Within r2SCAN-L, Mn3Fe2IrSi6 (C2/m, no. 12) is found to have an average DOS within approximately ±0.4 eV of the Fermi level of 0.637 states/eV per atom.